{"compound": "Nb5Ge3", "space_group": "I4/mcm", "system": "dilute boron replacing germanium", "method": "DFT-r2SCAN", "remark": "with a chemical potential of -1.01 eV for the replaced atom", "heat of solution from its element [eV]": -0.68}